Q: What does r2SCAN give for a free-standing (101) slab, 1.12 nm thick, of Al2Cu (I4/mcm) (18 atomic layers, Al termination top and bottom, bulk-truncated d_12(Al–Cu) = 0.34 Å, ordered H adatoms (4.3 nm⁻²) on the top face only, 300 K, I ∥ [1-1-1]) (remark: not checked against measurements; for the clean film: partly reconstructed from the ideal cut)?
A: The ratio to the clean film's ballistic conductance (along the same crystal direction) is 0.875.